At the DFT-PBE level, bcc Fe (Im-3m) shows an elastic constant C12 of 150.7 GPa, an elastic constant C44 of 105.6 GPa and a max. atomic spin moment ms of 2.206 μ_B. When it is measured, the C12 is 135.44 GPa (α, single crystal, 300 K, adiabatic), the C44 is 116 GPa (α (ferrite), single crystal) and the ordered moment is 2.18 μB (for Fe, net of 3d and 4s parts, neutron diffraction).